Simulation summary

Within r2SCAN+U, TaRhMnO6 [P42nm, No. 102] is found to have an average volume per atom of 10.5 Å³ per atom.